Computed values

With OFR2, we obtain for 211 MAX phase AlHf₂C a volume per atom of 16 Å³/atom.